Computed values

DFT-LDA predicts that calcium nickel selenide (CaNiSe$_{2}$) [Cmcm, orthorhombic] has a density of states within about 0.2 eV of the Fermi energy of 0.510 states/eV per atom.